Simulation summary

PBEsol ΔSCF on r2SCAN geometries predicts that the indium-calcium pair (In(Ga)–Ca(Ga)) in monoclinic Ga₂O₃ (charge -1, on the Ga site with 6 O at 1.94 to 2.07 Å, atom: O with 2 Ga at 1.83 to 2.00 Å, 1 In at 2.17 Å and 1 Ca at 2.27 Å, 2.2 Å from the defect) (remark: such values missed their lab check) has an O 1s XPS chemical shift vs. the equivalent site in the defect-free crystal of -0.80 eV and an O 1s BE shift referenced to the mean over O sites in the pristine host of -0.69 eV.

HSE06 ΔSCF on r2SCAN geometries gives an O atom (neighbours In at 2.05 Å (which has 4 O), In at 2.11 Å (6 O), In at 2.13 Å (4 O); 2.97 Å from the defect) at an O vacancy with one H 3.7 Å away (charge -1; as H on metal; the missing O was bonded to 2 In and 1 Ga; the metals nearest to the vacant site are In at 2.0 Å, In at 2.0 Å, In at 3.4 Å, In at 3.4 Å and In at 3.5 Å) in In-Ga-O in the amorphous phase (In:Ga at. ratio 3:1) (remark: not checked against measurements; a learned potential made the glass; metals trap two of the electrons, and in HSE06 such forms are almost never as stable as charge +1; without the cell's charged background, about 0.2 eV higher per unit of positive charge) an O 1s core-level binding energy shift relative to the O average in the defect-free film of -0.72 eV.